formula, space group, method, remark, E_form [eV per atom]
ZrMnO2Br2, "Pmm2, orthorhombic", vdW-DF-cx, -, -2.21
GeSi4C5, "R3m, rhombohedral", rev-vdW-DF2, -, 0.36
SnFeN2, "P3m1, trigonal", rev-vdW-DF2, -, 0.23
Ni2Pt3CoSi3, "P3m1, trigonal", PBE, -, -0.27
MnGd2BaO5, "P4/mbm, tetragonal", PBE+U, -, -3.13
MoOS, "P4/nmm, tetragonal", LDA, -, -1.12
Al4GaP5, "I-4, tetragonal", r2SCAN+D3(BJ), doubtful: it includes the strain energy of another functional's geometry, -0.68
Cd2PbTe3, "Imm2, orthorhombic", PBEsol, -, -0.26
In4PAsSb2, "Cm, monoclinic", PET-OMAD-S (machine-learned potential), -, -0.12
Nb3Hf3Si2, "R32, rhombohedral", PBEsol, -, -0.32
Ta2W2SSe7, "P3m1, trigonal", MACE-MPA-0 (machine-learned potential), doubtful: it includes the strain energy of another functional's geometry, -0.69
Al7Rh3TiW, "P312, trigonal", PBE, -, -0.41
LaNbO4, P-4m2, PBEsol, -, -2.88
Ag2Mn3NbC, "Fd-3m, cubic", PBE, -, 0.59
Na7KB4O10, "P1, triclinic", PBE+D3(BJ), doubtful: it includes the strain energy of another functional's geometry, -2.12
MoW3S7Se, "P3m1, trigonal", PBE+D3(BJ), -, -0.91
In3CuNi2, "Cmmm, orthorhombic", LDA, -, -0.19
VMo2WSO7, "Cm, monoclinic", LDA, doubtful: it includes the strain energy of another functional's geometry, -2.16
AuScP, "P-62m, hexagonal", PBEsol, -, -0.82
Cs2Sn2BrCl5, I4/mmm, SevenNet-0 (machine-learned potential), -, -1.50
Sn2VTe3S2Se, P3m1, PBE+D3(BJ), -, -0.31
Hg2Pb2SeTe3, "Pm, monoclinic", PBEsol, -, -0.22
Mn4YSmGe4, "P4/mmm, tetragonal", PBE, -, -0.48
Ca2Sr2Sb2O, "Imm2, orthorhombic", PBE, -, -1.69